DFT results

| crystal | space group | case | method | remark | result |
|---|---|---|---|---|---|
| vacancy-ordered double perovskite cesium hexaiodozirconate(111) surface | - | 13.3 Å thick | PBEsol | - | ionization energy 5.59 eV |
| CsHF2 (cesium hydrogen fluoride) | - | film with its surfaces parallel to the (100) planes, ca. 9 Å thick, in the ordered crystal's own setting, outermost F sites occupied by Br | HSE06 | - | ionization energy 7.13 eV |
| 1T-titanium(IV) selenide | - | isolated sheet, 2-layer slab | LDA (VWN) | - | density of states within about 0.2 eV of the Fermi level 0.302 states/eV per atom |
| CdCl2-type cobaltous chloride | #166 | isolated sheet, 2-layer slab | rev-vdW-DF2 | - | cleavage energy 0.24 J/m2 |
| bulk Janus 3R-MoSSe | - | isolated sheet, 1-layer-thick film | LDA | - | calculated smallest direct gap 1.680 eV |
| TiSi (titanium monosilicide) | - | film with its surfaces parallel to the (100) planes, ~10 Å thick | vdW-DF2 | - | work function 2.92 eV |
| Br8Li6V | #225 | - | rSCAN | doubtful: it includes the strain energy of another functional's geometry | formation energy -1.75 eV/atom |
| α-lithium aluminium oxide(11-20) surface | - | 8.5 Å thick | PBE | - | mean distance to the nearest neighbour 1.890 Å; distance between the film's outermost nuclei 7.100 Å; shortest distance between two atoms 1.776 Å |
| CuPt-ordered Ga2PAs | R3m | (11-20) surface, 4.0 Å film | WC+SOC | - | electron affinity 3.72 eV |
| CdSeTeZn | #8 | Al_Zn center (next to 1 Se and 3 Te), doped with 8.33% aluminum | PBEsol | - | calculated widest gap near the Fermi level 0.224 eV; calculated gap between filled and empty levels 0.000 eV |
| Hf5Sr | #10 | - | PBEsol | - | volume 24.2 Å³/atom |
| ordered GaSe0.5S0.5 | #12 | isolated sheet, 2-layer slab | r2SCAN+rVV10 | - | mean electron effective mass 0.18 m_e |